DFT results

[r2SCAN on HSE06 geometries] monoclinic hafnium oxide (space group P2₁/c), complex of a Zr dopant on a Hf site and a La dopant on a Hf site, charge 0, spin 1/2, about C1 symmetry, nucleus: Hf with 7 O at 2.02 to 2.46 Å, 2.04 Å from the atom with the most spin: N↑ − N↓ in the atom's Voronoi cell = -0.013 electrons